Within r2SCAN+U, Br2Cl4Cs2U (space group I4/mmm) is found to have an occupied Br 4p band center relative to the valence band maximum of -1.69 eV, a number of electrons in occupied 3p states per Cl atom of 5.4 and an occupied Cl 3p band center relative to the valence band maximum of -2.46 eV.

Within r2SCAN+rVV10, Bi3La2Y (space group Immm) is found to have a N(EF) of 0.098 per eV per atom.